First-principles data

Formula; Case; Theory; Remark; Result
SiI-elimination step cyclo[C(CH2CH3)(SiI)CHCHCHCH]* → (EtCp)* + SiI* on a Ni/Si-terminated NiSi(010) slab (cell axes ordered b < a < c); -; r2SCAN+rVV10//rev-vdW-DF2; the same calculation in rev-vdW-DF2 missed its lab check; forward barrier E_a,fwd, referenced to the adsorbed reactant 1.35 eV
CCHCH2CHCCHCO(ads) → CHCCHCH2CHC(ads) + CO(ads) on Pt(111); -; rev-vdW-DF2; this method missed its lab check; forward barrier E_a,fwd, referenced to the adsorbed reactant 1.11 eV
elementary step SiBr2CH3* + * → CH3* + SiBr2* on Si-terminated Mo5Si3(110); -; RPBE//rev-vdW-DF2; -; forward barrier E_a,fwd, referenced to the adsorbed reactant 1.06 eV
the reaction SiCl3CH3* → SiCl2CH3* + Cl* on Mo/Si-terminated tetragonal MoSi2(110); -; optB88-vdW//rev-vdW-DF2; "the same calculation in rev-vdW-DF2 missed its lab check; the saddle has no imaginary mode on a rigid slab"; "forward barrier E_a,fwd, referenced to the adsorbed reactant 0.47 eV; apparent activation energy relative to the gas-phase reactant -1.26 eV"
cleavage of CH3N(CH2)CH2* into CH2N(CH2)CH2* and H* on Al/Cu-terminated η2-CuAl(001) (setting with b shortest and a longest); -; r2SCAN+rVV10//rev-vdW-DF2; the same calculation in rev-vdW-DF2 missed its lab check; forward barrier E_a,fwd, referenced to the adsorbed reactant 1.48 eV
the reaction CH3CH(CH3)OH* → CH3C(CH3)OH* + H* on Ir(111) precovered with 1.9 (EtCp) per nm²; 1.61 nm² cell; rev-vdW-DF2; this method missed its lab check on clean surfaces' barriers; forward barrier E_a,fwd, referenced to the adsorbed reactant 0.81 eV
reaction Si3H8* → SiH3SiH2* + SiH3* on Ni-terminated δ-Ni2Si(100) (axes b < a < c) precovered with 2.9 CH2CHCH2 per nm²; 1.05 nm² cell; optB88-vdW//rev-vdW-DF2; "the same calculation in rev-vdW-DF2 missed its lab check on clean surfaces' barriers; the layer rearranges into a higher form than its reference, and a lower one may exist; an adsorbate has partly split; it may split as it lands"; forward barrier E_a,fwd, referenced to the adsorbed reactant 0.67 eV
reaction CH3OH* → CH3* + OH* on Mo(110) precovered with 1.1 PhMe per nm²; 1.75 nm² cell; rev-vdW-DF2; this method missed its lab check on clean surfaces' barriers; "forward barrier E_a,fwd, referenced to the adsorbed reactant 0.93 eV; E_a of the reverse step, with the products adsorbed apart as the reference 2.91 eV"